First-principles data

When CdBe3S3Se in Pmm2 (+3% uniaxial strain along [100]) is calculated with r²SCAN, the frequency of the lowest Γ-point optical mode (negative values denote imaginary frequencies) is 69.47 1/cm.
We ran MACE-MPA-0+D3(BJ) (machine-learned potential) on InK2O4Tl in P2/m and found that its frequency of the lowest Γ-point optical mode (negative values denote imaginary frequencies) is 86.45 1/cm.
We ran GGA-PBEsol on AgLaSSe2Sr in Cmcm and found that its frequency of the lowest Γ-point optical mode (negative values denote imaginary frequencies) is 49.18 1/cm, its mean high-frequency relative permittivity is 7.438 and its static refractive index n(0) averaged over directions is 2.727.
When GaNiPt2 in P4/mmm (+4.5% shear strain between [001] and [100]) is calculated with MACE-MPA-0 (machine-learned potential), the frequency of the lowest Γ-point optical mode (negative values denote imaginary frequencies) is 80.44 1/cm.